First-principles data

We ran PBEsol on Mg2Ti4C3O3 (P-3m1) and found that its bulk resistivity at room temperature is 25.0 μΩ·cm.
When ZrTa2Tc2Os (Pmma) is calculated with r²SCAN, the bulk resistivity at room temperature is 5.0 μΩ·cm.
When ThPtAl (P-62m) is calculated with r²SCAN, the bulk resistivity at room temperature is 38.2 μΩ·cm.
We ran r²SCAN on ScGa2 (Imma) and found that its bulk resistivity at room temperature is 26.3 μΩ·cm.
When CuBe2AlB2 (P-4m2) is calculated with r²SCAN, the bulk resistivity at room temperature is 7.9 μΩ·cm.
We ran PBEsol on Zr2AsN (P6_3/mmc) and found that its bulk resistivity at room temperature is 17.6 μΩ·cm.
When MgTi2N3 (Immm) is calculated with r²SCAN, the bulk resistivity at room temperature is 26.6 μΩ·cm.
When Mg3CuIn2 (P4/mmm) is calculated with PBEsol, the bulk resistivity at room temperature is 7.0 μΩ·cm.